Q: What does DFT-HSE06 give for ordered Si0.5Ge0.5O2 in #4 (2/2 SL)?
A: The average distance between Si and its 4 nearest neighbours is 1.612 angstrom and the average distance between Ge and its 4 nearest neighbours is 1.732 angstrom.